DFT results

Within r2SCAN, a neutral N vacancy (VN) in sinoite (Si2N2O) (30-atom host supercell) is found to have a theoretical widest gap near the Fermi level of 1.844 eV and a theoretical gap between filled and empty levels of 1.359 eV.
Within HSE03, a P-for-As substitution (PAs) (site 4 of 6) in In5AlAs6 (space group P1, No. 1) (1 of 12 replaced) is found to have a theoretical widest gap near the Fermi level of 0.615 eV and a theoretical gap between filled and empty levels of 0.615 eV.
Within LAK, GeSi2 (space group P3m1, No. 156) is found to have a theoretical widest gap near the Fermi level of 1.056 eV and a theoretical gap between filled and empty levels of 1.056 eV.
Within revPBE, Y2TaNbO8 (space group C2) is found to have a theoretical widest gap near the Fermi level of 3.706 eV and a theoretical gap between filled and empty levels of 3.706 eV.